First-principles data

- orthorhombic PdPtS2 (space group #47): hybrid DFT (HSE06) theoretical smallest valence-to-conduction band separation at the same k-point 1.15 eV
- Bi2Hg3Te6 (space group P31m): r²SCAN+D4 mass per unit volume 7.83 g/cm³, E_hull (compound itself excluded from the hull) 43 meV atom⁻¹
- Sr4Ni3O9 (space group Imm2): DFT (r2SCAN) E_f -2.09 eV atom⁻¹
- tetragonal ThNpF9 (space group #89): DFT (r2SCAN) E_f -3.90 eV atom⁻¹
- orthorhombic NdHO (neodymium oxyhydride) (space group #62): DFT (r2SCAN) (remark: 4f moments left out) magnetic moment 0.00 μB per atom
- NiPt2B2 (space group P63/mmc): DFT (r2SCAN) bulk modulus K 234 GPa
- TlLaMnO4 (space group P4/nmm), double counting: following, kelvin: 600: PBEsol+DMFT at 600 K relative spectral weight of the magnetic ions at the poorer edge of that gap 47 %
- cubic Ca3Ir4Si4 (space group #217): DFT (r2SCAN) mass per unit volume 8.14 g/cm³, E_hull (compound itself excluded from the hull) -23 meV atom⁻¹, crystal binding energy relative to isolated atoms 5.82 eV atom⁻¹, electronic density of states at the Fermi level N(EF) 0.46 per eV per atom